First-principles data

La4Ir2Cl [R-3m], (0001) surface; RPBE (remark: on (0001), next to Ir and La); RPBE activation energy for N₂* dissociation 1.40 eV; RPBE activation energy for N₂ dissociation from the gas phase 1.21 eV; RPBE dissociative adsorption energy of N₂ (adjacent fragments) -0.64 eV; N₂ dissociation TS energy (RPBE) 1.212 eV
Ti₂PtN (titanium platinum nitride) [Cmcm]; DFT-PBEsol; E_form -1.44 eV atom⁻¹
Sc-Fe-Co compound ScFeCo₂ [R-3m], (11-20) surface; DFT (r2SCAN); surface formation energy 2.30 J/m^2
LaGaTe₂ (lanthanum gallium telluride) [Cmcm]; DFT (r2SCAN); compression modulus 47 GPa
Bi₂₄S₄₈Sb₇Zr [P1]; r2SCAN+rVV10; elastic shear modulus 13 GPa; Young's modulus 36 GPa
Ca₃F₂Nb₄O₁₂ [R-3m]; DFT (r2SCAN); compression modulus 135 GPa
CrNb₈Mo₃O₃₂ (chromium niobium molybdenum oxide) [P1], (010) surface, no spin; DFT (r2SCAN) (remark: may be polar); surface formation energy 0.66 J/m^2
Sr₃V₅O₁₂ (strontium vanadium oxide) [Ia-3d]; r2SCAN+U; elastic shear modulus 58 GPa; Young's modulus 150 GPa
Y₃U₂O₁₀ (yttrium uranium oxide) [C2/m]; r2SCAN+U; E_form -3.75 eV atom⁻¹
LiV₂O₄ (lithium vanadium oxide) [Fd-3m]; DFT (r2SCAN); elastic shear modulus 68 GPa; Young's modulus 178 GPa
Sc4GeTe4 [R-3m]; DFT (r2SCAN); volume per atom 27.9 Å³/atom
LaO₄Sr (100) surface [Amm2]; r2SCAN+rVV10; ionisation energy 4.84 eV
BeGa2SiN4 [I-42m], (102) surface; DFT (r2SCAN); ionisation energy 5.51 eV
Cr₃NiP₄ (chromium nickel phosphide) [Pm], (101) surface; RPBE (remark: on the second side of (101), next to Cr and P); RPBE activation energy for N₂* dissociation 2.00 eV; RPBE activation energy for N₂ dissociation from the gas phase 1.87 eV; N₂ dissociation TS energy (RPBE) 1.865 eV
Ac2InTe [Fm-3m]; r2SCAN+rVV10; ρ_calc 8.41 g/cc; E_hull (compound itself excluded from the hull) 311 meV per atom; crystal binding energy relative to isolated atoms 4.10 eV atom⁻¹; electronic DOS g(EF) 1.16 per eV per atom
Ba₂₄FeMo₇O₄₈ (barium iron molybdenum oxide) [P1]; DFT (r2SCAN) (remark: the magnetic order is undecided); largest atom-resolved magnetic moment 2.29 μ_B; magnetic polarization J 0.04 T; energy change from FM to the most stable non-FM ordering 0.0 meV per magnetic atom